DFT results

Si, nickel at a substitutional site, charge -2, spin 1, about C3v symmetry, nucleus: Si with 4 Si at 2.36 Å, 5.9 Å from the atom with the most spin, mean of 6 alike by r2SCAN on HSE06 geometries -> Voronoi spin population of the atom 0.028 electrons
monoclinic HfO2 in P21/c, vacancy of Hf, charge -3, spin 1/2, about C1 symmetry, nucleus: Hf with 7 O at 2.03 to 2.28 Å, 2.05 Å from the atom with the most spin by PBEsol on HSE06 geometries (remark: this charge is never the stable one) -> Voronoi spin population of the atom -0.010 electrons